First-principles data

compound & symmetry & functional & N(E) within ~0.2 eV of EF [states/eV per atom] & maximum spin magnetic moment on a single atom [μ_B] & magnitude of the largest atomic orbital magnetic moment [μ_B] \\
\hline
RuCo₃ & P-6m2, no. 187 & r²SCAN+SOC & 0.949 & 1.850 & 0.092 \\